formula  symmetry  system  functional  remark  work function [eV]  experiment
Fe₂CoNi  I-4m2, no. 119  (100) face, 5.3 Å slab  DFT-PBE  -  4.5  -
Ge₄H  -  two-dimensional crystal, Br-terminated in place of the outermost H  BLYP  -  5.0  -
PdIn  Pm-3m, no. 221  (110) face, 9.2 Å slab  DFT-PBEsol  -  4.6  -
niobium (Nb)  -  (111) face, 17.9 Å slab  DFT-r2SCAN  -  3.9  work function 4.36 eV (bcc, single crystal, (111) face)
monoclinic dicopper tin trisulfide  -  (010) face, 5.6 Å slab  DFT-PBE  -  4.9  -
TiPtSe₂Te₂  Pm, no. 6  two-dimensional crystal, number of layers: 2  r²SCAN+D3(BJ)  doubtful  5.1  -
Hf2Au  I4/mmm  (001) surface, 17.3 Å film  DFT (LDA)  -  4.3  -
indium (In)  Im-3m, no. 229  (111) face, 9.7 Å slab  DFT-PBE  -  3.9  In (tetragonal, I4/mmm): work function 4.12 eV
TiSnS₂Se₂  C2/m, no. 12  two-dimensional crystal, number of layers: 2  DFT-r2SCAN  -  6.1  -
LiZn3  P63/mmc  (0001) surface, 6.6 Å film  DFT-r2SCAN  -  4.3  -
nickel monoboride (NiB)  Cmcm, no. 63  (001) face, 8.9 Å slab  DFT-PBE  -  5.1  -
RhPb2  I4/mcm  (101) surface, 8.8 Å film  DFT-PBE  -  4.0  -
MoPt2-type VNi₂  -  (001) face, 11.3 Å slab  DFT (LDA)  -  4.9  -
NaCl-type lanthanum monoselenide  -  (110) face, 6.4 Å slab  DFT-PBEsol  -  2.5  -
NbIrSi  Pnma, no. 62  (001) face, 14.5 Å slab  DFT-PBEsol  -  4.4  -
β-molybdenum monoboride  Cmcm, no. 63  (001) face, 7.7 Å slab  DFT-PBEsol  -  4.4  -